Computed values

DFT-PBEsol predicts that Au5 Y1 [P-62m, #189] has a bulk modulus of 137 GPa.
DFT-PBEsol predicts that Zn3Te2O [Cmc21] has a bulk modulus of 70 GPa.
DFT-PBEsol predicts that Ag2 Ca1 Se1 Te1 [P3m1, #156] has a bulk modulus of 55 GPa.
PET-OMat-S (machine-learned potential) predicts that Ge1 Li2 S2 Se2 Sr1 [C2, #5] has a bulk modulus of 36 GPa.
PET-OMAD-S (machine-learned potential) predicts that C1 Cu2 N1 V4 [P-3m1, #164] has a bulk modulus of 179 GPa.
hybrid DFT (HSE06) gives Ga2 Si1 Zr1 [P4/mmm, #123] a bulk modulus of 109 GPa.
DFT-PBEsol predicts that Al9 Ta1 Ti2 [Fmmm, #69] has a bulk modulus of 121 GPa.
hybrid DFT (HSE06) predicts that Ag1 Zn5 [P-62m, #189] has a bulk modulus of 84 GPa.
DFT-PBEsol gives Co1 Pd5 [P-62m, #189] a bulk modulus of 205 GPa.
DFT-PBEsol predicts that Ir1 Mn1 Ru2 V2 [I4/mmm, #139] (remark: not the ground state) has a bulk modulus of 251 GPa.
hybrid DFT (HSE06) predicts that GaAlIn2SbAs3 [Pmm2] has a bulk modulus of 60 GPa.
PET-MAD-S 1.6 (machine-learned potential) gives Ba3S2Se [P-3m1] a bulk modulus of 43 GPa.
DFT-PBEsol predicts that Cu3 Ge2 Si1 Zr3 [P-62m, #189] has a bulk modulus of 148 GPa.
DFT-PBEsol gives O8 Se1 Te3 [C2, #5] a bulk modulus of 38 GPa.
PET-OMat-S (machine-learned potential) predicts that Ge1 Ni2 Pd2 Si1 [P4mm, #99] has a bulk modulus of 170 GPa.
hybrid DFT (HSE06) gives Ga1 Ti2 Zn1 [I4/mmm, #139] a bulk modulus of 123 GPa.
DFT-PBEsol predicts that Al1 Cu1 Mg2 S4 [I-42m, #121] has a bulk modulus of 71 GPa.
DFT-PBEsol predicts that Hf1 O4 Zr1 [I41/a, #88] has a bulk modulus of 198 GPa.
DFT-PBEsol predicts that Fe5 Ga1 [C2/m, #12] has a bulk modulus of 194 GPa.
DFT-PBEsol predicts that Hf1 Ti3 Zn2 [P4mm, #99] has a bulk modulus of 121 GPa.
PET-OMat-S (machine-learned potential) gives Cu2 Ni1 Ta1 [P4/mmm, #123] a bulk modulus of 172 GPa.
DFT-PBEsol predicts that Mn1 Ni2 Pt1 [P4/mmm, #123] has a bulk modulus of 216 GPa.
SevenNet-l3i5 (machine-learned potential) predicts that Ag1 Au1 La1 Pd1 [R3m, #160] has a bulk modulus of 83 GPa.
PET-OMAD-S (machine-learned potential) gives Cs3 I5 Li2 [Imm2, #44] a bulk modulus of 12 GPa.